- a single Mg adatom on Zr(0001): DFT-PBEsol adatom–Zr bond length (shortest) at the lowest-barrier diffusion transition state 2.91 Å, height h at the TS of the most favorable hop, above the top atom of the clean surface 2.36 Å, absolute Hirshfeld spin moment of the adatom at the saddle point of the easiest hop 0.00 Bohr magnetons